Calculated properties

Task: estimate the RPBE on rescaled r2SCAN geometries result for interstitial C diffusion in Re (P63/mmc) (remark: the same calculation in r2SCAN missed its lab check on diffusivities).
Answer: migration barrier for diffusion in three dimensions (without zero-point energy) 2.70 eV and migration barrier for diffusion in three dimensions (with zero-point energy from r2SCAN) 2.65 eV

Task: estimate the RPBE on rescaled r2SCAN geometries result for C migration by the interstitial mechanism in Nb2N (P-31m) (at rest C takes a site of N and pushes that atom out) (remark: not checked against measurements; the lowest interstitial has a host atom off its site, which may take a high barrier to reach; in the undisturbed crystal it would dissolve less, bind to vacancies more strongly and perhaps move faster; reaching this path from the most stable site may cost more).
Answer: migration barrier for diffusion in three dimensions (without zero-point energy) 3.28 eV and migration barrier for diffusion in three dimensions (with zero-point energy from r2SCAN) 3.23 eV